Relaxed structures from a DFT study of the etch step (*Ge)2(*GeBr)GeBr + Cl(g) → (*Ge)2GeBrCl + *GeBr• (Cl• breaking the Ge-Ge dimer bond) on Ge(100)-(2×1), with one Br on each dimer atom

They can include metastable forms and reference structures, such as a clean host or a free molecule. Learned potentials proposed many of the starting structures, and made any amorphous part.

A slab (Br8ClGe56H16), relaxed in r2SCAN+rVV10 with the first 32 atoms held:
81
Lattice="11.3135 0 0 0 11.3135 0 0 0 27.5" pbc="T T F"
H 3.677 0.849 6.007
H 9.331 0.846 6
H 4.808 1.98 6.007
H 10.467 1.982 6
H 0.846 3.674 6
H 6.505 3.677 6.007
H 1.982 4.811 6
H 7.637 4.808 6.007
H 3.674 6.503 6
H 9.334 6.505 6.007
H 4.811 7.639 6
H 10.465 7.637 6.007
H 0.849 9.334 6.007
H 6.503 9.331 6
H 1.98 10.465 6.007
H 7.639 10.467 6
Ge 2.828 0 6.937
Ge 8.485 0 6.937
Ge 0 2.828 6.937
Ge 5.657 2.828 6.937
Ge 2.828 5.657 6.937
Ge 8.485 5.657 6.937
Ge 0 8.485 6.937
Ge 5.657 8.485 6.937
Ge 1.414 1.414 8.352
Ge 7.071 1.414 8.352
Ge 4.243 4.243 8.352
Ge 9.899 4.243 8.352
Ge 1.414 7.071 8.352
Ge 7.071 7.071 8.352
Ge 4.243 9.899 8.352
Ge 9.899 9.899 8.352
Ge 11.288 0.02 9.765
Ge 2.82 2.843 9.763
Ge 8.495 2.81 9.755
Ge 0.028 5.633 9.757
Ge 5.637 5.678 9.769
Ge 2.849 8.459 9.752
Ge 8.462 8.511 9.763
Ge 5.67 11.298 9.763
Ge 4.247 1.415 11.115
Ge 7.07 4.238 11.103
Ge 9.905 7.075 11.08
Ge 1.415 9.888 11.08
Ge 9.88 1.419 11.243
Ge 1.434 4.246 11.243
Ge 4.25 7.09 11.253
Ge 7.066 9.905 11.252
Ge 5.654 2.839 12.505
Ge 8.485 5.665 12.461
Ge 0.002 8.48 12.464
Ge 2.83 11.282 12.461
Ge 8.453 0.021 12.724
Ge 0.005 2.83 12.675
Ge 2.841 5.672 12.722
Ge 5.668 8.476 12.741
Ge 1.452 1.323 13.953
Ge 4.305 4.186 14.046
Ge 9.883 4.346 13.975
Ge 7.093 6.926 14.028
Ge 1.364 7.153 14.03
Ge 9.934 9.825 13.978
Ge 4.195 9.979 14.044
Ge 6.994 1.513 14.082
Ge 8.976 7.942 15.246
Ge 5.096 0.554 15.344
Ge 3.258 2.302 15.268
Ge 8.104 3.362 15.294
Ge 10.793 6.214 15.276
Ge 2.294 9.037 15.285
Ge 0.494 10.78 15.253
Ge 6.064 4.867 15.673
Br 5.45 6.795 16.87
Br 2.198 2.903 17.222
Br 9.006 2.596 17.265
Cl 5.565 3.453 17.345
Br 8.585 8.608 17.412
Br 11.219 5.768 17.493
Br 2.605 8.592 17.524
Br 5.618 11.142 17.464
Br 0.009 11.206 17.457

A slab (Br8ClGe56H16, net moment 1 μB), relaxed in r2SCAN+rVV10 with the first 32 atoms held:
81
Lattice="11.3135 0 0 0 11.3135 0 0 0 27.5" pbc="T T F"
H 3.677 0.849 6.007
H 9.331 0.846 6
H 4.808 1.98 6.007
H 10.467 1.982 6
H 0.846 3.674 6
H 6.505 3.677 6.007
H 1.982 4.811 6
H 7.637 4.808 6.007
H 3.674 6.503 6
H 9.334 6.505 6.007
H 4.811 7.639 6
H 10.465 7.637 6.007
H 0.849 9.334 6.007
H 6.503 9.331 6
H 1.98 10.465 6.007
H 7.639 10.467 6
Ge 2.828 0 6.937
Ge 8.485 0 6.937
Ge 0 2.828 6.937
Ge 5.657 2.828 6.937
Ge 2.828 5.657 6.937
Ge 8.485 5.657 6.937
Ge 0 8.485 6.937
Ge 5.657 8.485 6.937
Ge 1.414 1.414 8.352
Ge 7.071 1.414 8.352
Ge 4.243 4.243 8.352
Ge 9.899 4.243 8.352
Ge 1.414 7.071 8.352
Ge 7.071 7.071 8.352
Ge 4.243 9.899 8.352
Ge 9.899 9.899 8.352
Ge 11.294 0.019 9.758
Ge 2.808 2.848 9.758
Ge 8.505 2.808 9.757
Ge 0.02 5.637 9.759
Ge 5.637 5.676 9.758
Ge 2.848 8.466 9.757
Ge 8.466 8.504 9.758
Ge 5.677 11.294 9.759
Ge 4.239 1.413 11.093
Ge 7.071 4.242 11.091
Ge 9.899 7.071 11.093
Ge 1.414 9.898 11.093
Ge 9.9 1.415 11.244
Ge 1.415 4.241 11.246
Ge 4.242 7.072 11.243
Ge 7.072 9.898 11.244
Ge 5.66 2.826 12.464
Ge 8.486 5.653 12.465
Ge 0 8.484 12.467
Ge 2.827 11.312 12.468
Ge 8.487 0 12.697
Ge 0 2.828 12.701
Ge 2.826 5.661 12.7
Ge 5.654 8.486 12.698
Ge 1.477 1.348 14.011
Ge 7.004 1.473 14.007
Ge 4.3 4.172 14.006
Ge 9.84 4.312 14.012
Ge 7.143 7.015 14.003
Ge 1.346 7.134 14.014
Ge 9.967 9.839 14.008
Ge 4.178 9.964 14.011
Ge 6.202 5.122 15.238
Ge 5.134 0.52 15.27
Ge 3.35 2.302 15.266
Ge 7.978 3.333 15.264
Ge 10.786 6.185 15.275
Ge 9.008 7.972 15.263
Ge 2.308 9.004 15.264
Ge 0.525 10.789 15.27
Br 11.299 0 17.443
Br 8.489 2.794 17.432
Br 2.798 2.855 17.43
Br 5.564 5.627 17.434
Br 11.294 5.649 17.45
Br 2.859 8.447 17.428
Br 8.421 8.49 17.417
Br 5.658 11.302 17.444
Cl 7.253 5.685 19.559

A slab (Br8ClGe56H16, net moment 1 μB), relaxed in r2SCAN+rVV10 with the first 32 atoms held:
81
Lattice="11.3135 0 0 0 11.3135 0 0 0 27.5" pbc="T T F"
H 3.677 0.848 6.007
H 9.331 0.846 6
H 4.808 1.98 6.007
H 10.467 1.982 6
H 0.846 3.674 6
H 6.505 3.677 6.007
H 1.982 4.811 6
H 7.637 4.808 6.007
H 3.674 6.503 6
H 9.334 6.505 6.007
H 4.811 7.639 6
H 10.465 7.637 6.007
H 0.848 9.334 6.007
H 6.503 9.331 6
H 1.98 10.465 6.007
H 7.639 10.467 6
Ge 2.828 0 6.937
Ge 8.485 0 6.937
Ge 0 2.828 6.937
Ge 5.657 2.828 6.937
Ge 2.828 5.657 6.937
Ge 8.485 5.657 6.937
Ge 0 8.485 6.937
Ge 5.657 8.485 6.937
Ge 1.414 1.414 8.352
Ge 7.071 1.414 8.352
Ge 4.243 4.243 8.352
Ge 9.899 4.243 8.352
Ge 1.414 7.071 8.352
Ge 7.071 7.071 8.352
Ge 4.243 9.899 8.352
Ge 9.899 9.899 8.352
Ge 0.005 5.647 9.741
Ge 5.667 11.309 9.74
Ge 11.292 0.021 9.766
Ge 2.834 2.84 9.771
Ge 8.514 2.8 9.756
Ge 5.632 5.681 9.765
Ge 2.841 8.472 9.756
Ge 8.473 8.479 9.771
Ge 4.285 1.418 11.141
Ge 7.079 4.235 11.084
Ge 9.895 7.029 11.141
Ge 1.413 9.9 11.104
Ge 1.407 4.264 11.187
Ge 4.229 7.084 11.245
Ge 7.049 9.907 11.187
Ge 9.898 1.415 11.259
Ge 5.732 2.843 12.528
Ge 8.47 5.581 12.528
Ge 0.002 8.473 12.483
Ge 2.841 11.311 12.482
Ge 0.014 2.887 12.657
Ge 2.772 5.68 12.665
Ge 5.633 8.543 12.664
Ge 8.427 11.299 12.657
Ge 4.231 4.168 13.92
Ge 7.146 7.085 13.919
Ge 1.476 1.402 13.955
Ge 9.913 9.839 13.957
Ge 7.065 1.454 14.101
Ge 9.858 4.247 14.102
Ge 1.344 7.155 14.07
Ge 4.157 9.969 14.07
Ge 5.676 5.64 15.168
Ge 0.451 10.864 15.15
Ge 5.13 0.538 15.298
Ge 3.341 2.321 15.26
Ge 10.774 6.182 15.299
Ge 8.992 7.973 15.26
Ge 2.213 9.098 15.32
Ge 8.973 2.337 15.444
Cl 6.881 4.445 16.5
Br 4.425 6.889 16.626
Br 11.204 0.126 17.305
Br 2.83 2.973 17.408
Br 8.344 8.489 17.408
Br 5.612 0.02 17.489
Br 11.284 5.691 17.49
Br 2.314 8.986 17.643
Br 8.825 2.466 17.767

A slab (Br8ClGe56H16), relaxed in r2SCAN+rVV10 with the first 32 atoms held:
81
Lattice="11.3135 0 0 0 11.3135 0 0 0 27.5" pbc="T T F"
H 3.677 0.849 6.007
H 9.331 0.846 6
H 4.808 1.98 6.007
H 10.467 1.982 6
H 0.846 3.674 6
H 6.505 3.677 6.007
H 1.982 4.811 6
H 7.637 4.808 6.007
H 3.674 6.503 6
H 9.334 6.505 6.007
H 4.811 7.639 6
H 10.465 7.637 6.007
H 0.849 9.334 6.007
H 6.503 9.331 6
H 1.98 10.465 6.007
H 7.639 10.467 6
Ge 2.828 0 6.937
Ge 8.485 0 6.937
Ge 0 2.828 6.937
Ge 5.657 2.828 6.937
Ge 2.828 5.657 6.937
Ge 8.485 5.657 6.937
Ge 0 8.485 6.937
Ge 5.657 8.485 6.937
Ge 1.414 1.414 8.352
Ge 7.071 1.414 8.352
Ge 4.243 4.243 8.352
Ge 9.899 4.243 8.352
Ge 1.414 7.071 8.352
Ge 7.071 7.071 8.352
Ge 4.243 9.899 8.352
Ge 9.899 9.899 8.352
Ge 5.622 5.692 9.75
Ge 11.305 0.009 9.771
Ge 2.812 2.838 9.755
Ge 8.52 2.793 9.75
Ge 0.015 5.645 9.755
Ge 2.836 8.478 9.77
Ge 8.472 8.501 9.755
Ge 5.671 11.298 9.755
Ge 7.071 4.242 11.05
Ge 4.216 1.384 11.117
Ge 9.927 7.101 11.117
Ge 1.41 4.239 11.216
Ge 4.234 7.083 11.249
Ge 1.414 9.9 11.159
Ge 7.075 9.903 11.219
Ge 9.907 1.403 11.253
Ge 5.659 2.835 12.421
Ge 8.485 5.648 12.42
Ge 11.312 8.499 12.576
Ge 2.829 11.301 12.576
Ge 0.037 2.809 12.68
Ge 2.785 5.672 12.667
Ge 5.644 8.529 12.674
Ge 8.504 11.277 12.687
Ge 6.93 1.399 13.926
Ge 4.22 4.114 13.915
Ge 9.912 4.37 13.929
Ge 7.215 7.096 13.91
Ge 1.457 1.363 14.12
Ge 1.372 7.112 14.108
Ge 4.198 9.926 14.133
Ge 9.956 9.876 14.146
Ge 8.383 2.918 15.118
Ge 5.74 5.589 15.083
Ge 5.133 0.528 15.347
Ge 3.355 2.322 15.34
Ge 10.786 6.167 15.343
Ge 9.006 7.959 15.343
Ge 2.306 8.978 15.398
Ge 0.563 10.782 15.411
Cl 4.673 6.699 16.561
Br 9.503 1.763 16.731
Br 7.043 4.27 16.722
Br 5.816 0.12 17.518
Br 2.97 3.08 17.49
Br 11.165 5.444 17.505
Br 8.286 8.369 17.502
Br 2.534 8.555 17.677
Br 0.401 11.151 17.715

A slab (Br8ClGe56H16), relaxed in r2SCAN+rVV10 with the first 32 atoms held:
81
Lattice="11.3135 0 0 0 11.3135 0 0 0 27.5" pbc="T T F"
H 3.677 0.849 6.007
H 9.331 0.846 6
H 4.808 1.98 6.007
H 10.467 1.982 6
H 0.846 3.674 6
H 6.505 3.677 6.007
H 1.982 4.811 6
H 7.637 4.808 6.007
H 3.674 6.503 6
H 9.334 6.505 6.007
H 4.811 7.639 6
H 10.465 7.637 6.007
H 0.849 9.334 6.007
H 6.503 9.331 6
H 1.98 10.465 6.007
H 7.639 10.467 6
Ge 2.828 0 6.937
Ge 8.485 0 6.937
Ge 0 2.828 6.937
Ge 5.657 2.828 6.937
Ge 2.828 5.657 6.937
Ge 8.485 5.657 6.937
Ge 0 8.485 6.937
Ge 5.657 8.485 6.937
Ge 1.414 1.414 8.352
Ge 7.071 1.414 8.352
Ge 4.243 4.243 8.352
Ge 9.899 4.243 8.352
Ge 1.414 7.071 8.352
Ge 7.071 7.071 8.352
Ge 4.243 9.899 8.352
Ge 9.899 9.899 8.352
Ge 11.305 0.009 9.77
Ge 2.815 2.836 9.755
Ge 8.519 2.794 9.751
Ge 0.013 5.649 9.755
Ge 5.623 5.691 9.751
Ge 2.837 8.476 9.77
Ge 8.469 8.499 9.755
Ge 5.673 11.299 9.755
Ge 4.225 1.388 11.121
Ge 7.071 4.243 11.055
Ge 9.917 7.097 11.121
Ge 9.904 1.401 11.25
Ge 1.415 4.243 11.207
Ge 1.414 9.899 11.158
Ge 7.072 9.899 11.218
Ge 4.238 7.085 11.25
Ge 5.657 2.848 12.435
Ge 8.485 5.638 12.436
Ge 11.296 8.507 12.57
Ge 2.846 11.292 12.569
Ge 0.041 2.812 12.661
Ge 2.788 5.674 12.662
Ge 5.646 8.526 12.683
Ge 8.498 11.272 12.683
Ge 6.921 1.386 13.924
Ge 4.224 4.139 13.937
Ge 9.92 4.348 13.937
Ge 7.222 7.101 13.926
Ge 1.478 1.38 14.08
Ge 1.352 7.106 14.081
Ge 4.194 9.914 14.153
Ge 9.95 9.886 14.154
Ge 8.388 2.88 15.116
Ge 5.754 5.606 15.117
Ge 3.357 2.336 15.347
Ge 10.787 6.151 15.348
Ge 5.12 0.525 15.356
Ge 9.024 7.963 15.358
Ge 2.256 8.972 15.374
Ge 0.575 10.829 15.373
Cl 7.072 4.244 16.501
Br 9.342 1.746 16.844
Br 4.795 6.737 16.844
Br 5.751 0.066 17.532
Br 3.021 3.133 17.491
Br 11.125 5.351 17.49
Br 8.389 8.418 17.534
Br 0.605 0.074 17.64
Br 2.227 8.418 17.641
